First-principles data

* cubic BN (F-43m), B-on-N antisite defect (BN), charge -1, spin 1/2, about C3v symmetry, nucleus: N with 4 B at 1.55 to 1.57 Å, 2.64 Å from the atom with the most spin, mean of 3 alike: DD-PBE0 on HSE06 geometries isotropic ¹⁴N hyperfine coupling a 4.85 MHz, axial ¹⁴N hyperfine coupling b (A∥ = a + 2b) 1.81 MHz, quadrupole coupling eQVzz/h of ¹⁴N 0.28 MHz, net spin on the atom (in its Voronoi cell) 0.025 electrons
* AlN, substitutional Zn impurity at the Al site (ZnAl), charge +1, spin 1, about Cs symmetry, nucleus: N with 3 Al at 1.86 to 1.91 Å and 1 Zn at 1.92 Å, 3.27 Å from the atom with the most spin, mean of 2 alike: DD-PBE0 on HSE06 geometries isotropic ¹⁴N hyperfine coupling a 2.13 MHz, axial ¹⁴N hyperfine coupling b (A∥ = a + 2b) 3.77 MHz, quadrupole coupling eQVzz/h of ¹⁴N 1.77 MHz, net spin on the atom (in its Voronoi cell) 0.176 electrons
* β-Si3N4, C-Mg pair (CN–MgSi), charge 0, spin 1/2, on the N site with 3 Si at a mean 1.73 Å, about C1 symmetry, nucleus: N with 3 Si at 1.73 to 1.74 Å, 2.75 Å from the atom with the most spin: DD-PBE0 on HSE06 geometries isotropic ¹⁴N hyperfine coupling a 9.96 MHz, axial ¹⁴N hyperfine coupling b (A∥ = a + 2b) 2.92 MHz, quadrupole coupling eQVzz/h of ¹⁴N -2.15 MHz, net spin on the atom (in its Voronoi cell) 0.052 electrons
* GaN, substitutional K impurity at the Ga site (KGa), charge 0, spin 1, about Cs symmetry, nucleus: N with 4 Ga at 1.93 to 1.96 Å, 2.83 Å from the atom with the most spin, mean of 2 alike: HSE06 isotropic ¹⁴N hyperfine coupling a 2.80 MHz, axial ¹⁴N hyperfine coupling b (A∥ = a + 2b) 1.32 MHz, quadrupole coupling eQVzz/h of ¹⁴N -0.17 MHz, field-gradient asymmetry η 0.74, net spin on the atom (in its Voronoi cell) 0.046 electrons, net s spin on the atom (in its PAW sphere) 0.003 electrons